Simulation summary

Formula, System, Theory, Remark, Result
gaseous GeMe3I, name: iodotrimethylgermane, PBE0-D3(BJ)//ωB97X-D3(BJ), "not checked against measurements; probably a little low, as the bonds to iodine come out too short", VDE (anion optimizes to a loose complex of fragments) 3.02 eV
gaseous Si(CH2SiMe3)F3, name: trifluoro(trimethylsilylmethyl)silane, r2SCAN-D4//ωB97X-D3(BJ), not checked against measurements; the ion is at best metastable, vertical detachment energy (VDE) of the anion 1.89 eV
gaseous CuCp(SMe2), name: (cyclopentadienyl)(dimethyl sulfide)copper, ωB97M-V//ωB97X-D3(BJ), not checked against measurements; the double hybrid and the other functionals disagree; spin-contaminated, VDE (anion optimizes to a loose complex of fragments) 3.01 eV
gaseous HfI3, name: hafnium triiodide, PBE0-D3(BJ)//ωB97X-D3(BJ), "not checked against measurements; a ground state's spin is unsure; probably a little low, as the bonds to iodine come out too short", vertical detachment energy (VDE) of the anion 1.53 eV
gaseous NbH3, name: niobium trihydride, B2GP-PLYP-D3(BJ)//ωB97X-D3(BJ), not checked against measurements, vertical detachment energy (VDE) of the anion 1.38 eV
gaseous RuCl(NH2), name: amidochlororuthenium, r2SCAN-D4//ωB97X-D3(BJ), "not checked against measurements; not a one-electron transition, so may not be a spectrum's first strong band", vertical detachment energy (VDE) of the anion 1.83 eV
gaseous RhCp(N2), name: (cyclopentadienyl)(dinitrogen)rhodium, PBE0-D3(BJ)//ωB97X-D3(BJ), not checked against measurements, vertical detachment energy (VDE) of the anion 1.32 eV
gaseous ReOF2, name: difluorooxorhenium, B2GP-PLYP-D3(BJ)//ωB97X-D3(BJ), not checked against measurements; a ground state's spin is unsure; spin-contaminated, vertical detachment energy (VDE) of the anion 2.49 eV
gaseous PMe2(NCO), name: (isocyanato)dimethylphosphine, B2GP-PLYP-D3(BJ)//ωB97X-D3(BJ), not checked against measurements; the ion is at best metastable, VDE (anion optimizes to a loose complex of fragments) 4.12 eV
gaseous CF3CF=CHF, "name: (Z)-1,2,3,3,3-pentafluoropropene", B2GP-PLYP-D3(BJ)//ωB97X-D3(BJ), not checked against measurements; the ion is twisted about the double bond; the ion is at best metastable, vertical detachment energy (VDE) of the anion 1.48 eV
gaseous RhF(NH2), name: amidofluororhodium, CCSD(T)//ωB97X-D3(BJ), not checked against measurements, vertical detachment energy (VDE) of the anion 2.30 eV
gaseous Fe(allyl), name: (allyl)iron, ωB97M-V//ωB97X-D3(BJ), not checked against measurements, vertical detachment energy (VDE) of the anion 1.08 eV